DFT results

rutile titanium dioxide (P4_2/mnm), vacancy on the titanium sublattice, charge -3, spin 1/2, about C1 symmetry, nucleus: Ti with 6 O at 1.86 to 2.11 Å, 3.2 Å from the atom with the most spin
functional: r²SCAN on HSE06 geometries
remark: this charge is never the stable one
⁴⁷Ti quadrupolar coupling constant: -14.3 MHz
Voronoi atomic spin population ρ: -0.002 electrons